Computed values

crystal & system & functional & remark & ¹⁷O QCC (C_Q) [MHz] & asymmetry η$_{Q}$ of the quadrupole coupling tensor \\
\hline
am-InGaZnO$_{4}$ & O atom (bonded to 1 In, 2 Ga and 1 Zn; 3.60 Å from the defect) at interstitial H (charge +1; as a hydroxyl; nearest metals Ga at 2.5 Å, Zn at 2.5 Å, Zn at 2.7 Å, Ga at 2.7 Å and Ga at 2.8 Å) & r2SCAN & such values missed their lab check; a learned potential made the glass; includes a lasting rearrangement of the glass & 3.06 & 0.57 \\